Computed values

Compound  Case  Method  Remark  d(Ge–Se) between the attacked and leaving atoms [Å]  Ge–H distance (attacked atom to the molecule's attacking atom) [Å]  Distance d(H–H) between the molecule's attacking atom and the atom being transferred [Å]  d(Se_leaving–H_transferred) [Å]
GeSe2 in the amorphous state  reaction Ge-Se + H2 → Ge-H + H-Se of one molecule with one Ge-Se bond, reacted state of a reactive Ge–Se bond of 2.4 Å, one chosen for a low product, attacked Ge bound to 4 Se, leaving Se bound to 2 Ge, angle 79° to the bond  r2SCAN+rVV10  a learned potential made the glass  3.80  1.53  2.63  1.48